DFT results

α-quartz SiO2 (space group P3221), Hf on Si's site next to a vacancy of O, charge -1, spin 1/2, about C1 symmetry, nucleus: O with 2 Si at 1.59 to 1.68 Å, 3.87 Å from the atom with the most spin | DD-PBE0 on HSE06 geometries (remark: a lower, rearranged state exists) | ¹⁷O A_iso: -8.30 MHz | b(¹⁷O) in A∥ = a + 2b: -2.53 MHz | ¹⁷O nuclear quadrupole coupling e²Qq/h: -4.96 MHz | site spin magnetisation (Voronoi-cell integration): 0.022 electrons
polar orthorhombic HfO2 (space group Pca21), substitutional aluminum on the hafnium site, charge +1, spin 1, about C1 symmetry, nucleus: O with 3 Hf at 2.00 to 2.22 Å, 2.67 Å from the atom with the most spin | DD-PBE0 on HSE06 geometries (remark: a lower, rearranged state exists; the electron may be partly the host's own) | ¹⁷O A_iso: -4.92 MHz | b(¹⁷O) in A∥ = a + 2b: -4.79 MHz | ¹⁷O nuclear quadrupole coupling e²Qq/h: 1.77 MHz | site spin magnetisation (Voronoi-cell integration): 0.054 electrons
alpha-Al2O3, defect pair of substitutional nitrogen on the oxygen site and substitutional nitrogen on the oxygen site, charge +1, spin 1/2, about C1 symmetry, nucleus: O with 4 Al at 1.85 to 2.00 Å, 2.68 Å from the atom with the most spin | DD-PBE0 on HSE06 geometries | ¹⁷O A_iso: -9.16 MHz | b(¹⁷O) in A∥ = a + 2b: -3.96 MHz | ¹⁷O nuclear quadrupole coupling e²Qq/h: 2.33 MHz | site spin magnetisation (Voronoi-cell integration): 0.021 electrons
Ga1 In1 O4 Zn1 (space group P2/m), defect pair of a native oxygen interstitial and substitutional aluminum on the zinc site, Ga and Zn ordered in rows, charge 0, spin 1/2, about C1 symmetry, nucleus: O with 1 Al at 1.79 Å, 1 Ga at 1.82 Å and 1 O at 2.05 Å, part of the defect and with the most spin | DD-PBE0 on HSE06 geometries (remark: this charge is never the stable one) | ¹⁷O A_iso: -61.5 MHz | b(¹⁷O) in A∥ = a + 2b: -87.2 MHz | ¹⁷O nuclear quadrupole coupling e²Qq/h: -8.42 MHz | site spin magnetisation (Voronoi-cell integration): 0.524 electrons
monoclinic ZrO2, substitutional germanium on the zirconium site, charge +1, spin 1/2, about C1 symmetry, nucleus: O with 3 Zr at 2.14 to 2.21 Å, with the most spin | HSE06 | ¹⁷O A_iso: -49.7 MHz | b(¹⁷O) in A∥ = a + 2b: -118 MHz | ¹⁷O nuclear quadrupole coupling e²Qq/h: -12.6 MHz | asymmetry parameter of the electric-field-gradient (EFG) tensor: 0.06 | site spin magnetisation (Voronoi-cell integration): 0.766 electrons | l = 0 projected spin population in the atom's PAW sphere: 0.012 electrons